Calculated properties

Formula  Space group  Method  Result
4H-BaMn2O6Sr  -  r2SCAN+U  bulk modulus 137 GPa
rhombohedral In6MoO12  R-3  r²SCAN  electron density of states mass 7.5 m_e; effective density of conduction states at 300 K 5.2e+20 per cm³; distance to the next conduction band 0.08 eV; hole mass 6.9 m_e; hole density of states mass 10 m_e; effective density of valence states at 300 K 8.3e+20 per cm³
orthorhombic BFe2Ni  Pnma  r²SCAN  bulk modulus 204 GPa
Nb3Cu4Si4  Immm  r²SCAN  nearest neighbours (Cu–Si) 2.29 Å; nearest neighbours (Nb–Si) 2.68 Å